{"formula": "monoclinic zirconium dioxide", "case": "Nb_Zr-H_i, charge -1, spin 1/2, about C1 symmetry, nucleus: O with 3 Zr at 2.15 to 2.20 Å, 1 H at 2.26 Å and 1 Nb at 2.26 Å, 2.26 Å from the atom with the most spin", "xc": "DD-PBE0 on HSE06 geometries", "isotropic part of the ¹⁷O hyperfine tensor [MHz]": 2.14, "anisotropic part b of the ¹⁷O hyperfine interaction (A∥ = a_iso + 2b) [MHz]": -2.10, "Voronoi spin population of the atom [electrons]": 0.016}
{"formula": "HfZrO4 (HZO)", "sg": "Pc", "case": "Mg_Hf-N_O, polar orthorhombic phase, Hf and Zr in alternate (001) planes, charge +2, spin 1/2, on the O site with 2 Hf and 1 Zr at a mean 2.11 Å, about C1 symmetry, nucleus: O with 2 Hf at 2.12 to 2.21 Å and 2 Zr at 2.13 to 2.29 Å, 2.56 Å from the atom with the most spin", "xc": "HSE06 hybrid DFT", "isotropic part of the ¹⁷O hyperfine tensor [MHz]": -5.70, "anisotropic part b of the ¹⁷O hyperfine interaction (A∥ = a_iso + 2b) [MHz]": -2.85, "¹⁷O NQCC [MHz]": -1.35, "η_Q": 0.23, "Voronoi spin population of the atom [electrons]": 0.016, "spin-up minus spin-down s occupation in the atom's PAW sphere [electrons]": 0.001}
{"formula": "alpha-aluminum oxide", "case": "Cl_O-Si_Al, charge -1, spin 1/2, about C1 symmetry, nucleus: O with 4 Al at 1.87 to 1.98 Å, 2.72 Å from the atom with the most spin", "xc": "PBEsol on HSE06 geometries", "isotropic part of the ¹⁷O hyperfine tensor [MHz]": -24.7, "anisotropic part b of the ¹⁷O hyperfine interaction (A∥ = a_iso + 2b) [MHz]": -3.19, "¹⁷O NQCC [MHz]": 2.36, "Voronoi spin population of the atom [electrons]": 0.024}
{"formula": "HfO2", "sg": "Pca21", "case": "N on O's site next to Ta on Hf's site, charge +1, spin 1/2, on the O site with 3 Hf at a mean 2.10 Å, about C1 symmetry, nucleus: O with 1 Ta at 2.14 Å and 3 Hf at 2.16 to 2.28 Å, 2.63 Å from the atom with the most spin", "xc": "PBEsol on HSE06 geometries", "remark": "the electron may be partly the host's own", "isotropic part of the ¹⁷O hyperfine tensor [MHz]": -13.7, "anisotropic part b of the ¹⁷O hyperfine interaction (A∥ = a_iso + 2b) [MHz]": -8.08, "¹⁷O NQCC [MHz]": -2.48, "Voronoi spin population of the atom [electrons]": 0.050}
{"formula": "alpha-quartz SiO2", "sg": "P3221", "case": "C on Si's site next to Hf on Si's site, charge +1, spin 1/2, about C1 symmetry, nucleus: O with 1 C at 1.30 Å and 1 Si at 1.69 Å, 2.74 Å from the atom with the most spin", "xc": "DD-PBE0 on HSE06 geometries", "isotropic part of the ¹⁷O hyperfine tensor [MHz]": -9.04, "anisotropic part b of the ¹⁷O hyperfine interaction (A∥ = a_iso + 2b) [MHz]": -2.01, "¹⁷O NQCC [MHz]": -9.15, "Voronoi spin population of the atom [electrons]": 0.011}